{"formula": "LaUO2I2", "sg": "No. 99", "xc": "r2SCAN+rVV10", "maximum spin moment within an atomic sphere [μB]": 2.34}
{"formula": "yttrium oxide Y2O3", "sg": "No. 167", "xc": "r2SCAN", "hole effective mass in the ab plane [mₑ]": 3.4, "mh* (∥ c) [mₑ]": 2.9}
{"formula": "LiBaBO3", "sg": "P21/c", "xc": "r2SCAN", "elastic constant C44 [GPa]": 37.6, "elastic constant C55 [GPa]": 36.4, "elastic constant C66 [GPa]": 40.1, "elastic constant C15 [GPa]": 5.0, "elastic constant C25 [GPa]": 3.8, "elastic constant C35 [GPa]": 31.4}
{"formula": "Fr2NaVCl6", "sg": "Fm-3m", "xc": "r2SCAN+U+rVV10", "conduction-band effective mass [mₑ]": 23.00}
{"formula": "C14H40Si6", "sg": "No. 2", "xc": "r2SCAN+rVV10 shifted to the HSE06 gap", "optical absorption edge at 1 μm⁻¹ (direct transitions only) [eV]": 6.25, "calculated absorption onset relative to the band gap [eV]": 0.19, "optical absorption edge at 10 μm⁻¹ (direct transitions only) [eV]": 7.45, "absorption coefficient at 589 nm from direct transitions [per μm]": 0.00, "ideal solar conversion efficiency of a 0.5 micron thick PV cell without phonon-assisted absorption [%]": 0.0}
{"formula": "Sc8C3NS3", "sg": "R-3m", "xc": "r2SCAN", "mean Bader basin volume V_Bader of Sc [Å3]": 10.9, "mean Bader basin volume V_Bader of C [Å3]": 18.3, "mean Bader basin volume V_Bader of N [Å3]": 15.7, "mean Bader basin volume V_Bader of S [Å3]": 23.9}
{"formula": "lanthanum platinum germanide LaPtGe", "sg": "No. 187", "xc": "r2SCAN", "wavelength at the reflectance minimum [nm]": 490, "dip reflectance [%]": 32}
{"formula": "C2H8NNaO6P2", "sg": "No. 2", "xc": "r2SCAN+rVV10 shifted to the HSE06 gap", "refractive index for 589 nm light polarised at an angle of 27° to the b-axis": 1.57, "n (λ = 589 nm, E at 30° to c)": 1.60, "589 nm refractive index along an indicatrix axis inclined at 28° to a": 1.62}